DFT results

trigonal In$_{6}$NP$_{4}$As (P3m1, no. 156), at 1 GPa / optPBE-vdW (remark: without LO-TO splitting) / top optical phonon 467 cm-1
orthorhombic Si$_{3}$CSn$_{2}$ (Imm2, no. 44), +0.75% biaxial strain in the (100) plane / DFT (r2SCAN) (remark: without LO-TO splitting) / top optical phonon 517 cm-1
hexagonal ordered W$_{0.25}$Mo$_{0.75}$S$_{2}$ (P$\bar{6}$m2, no. 187) / rVV10 (remark: without LO-TO splitting) / top optical phonon 446 cm-1
K3Cd2Cl7 (I4/mmm) / DFT (PBEsol) (remark: without LO-TO splitting) / top optical phonon 252 cm-1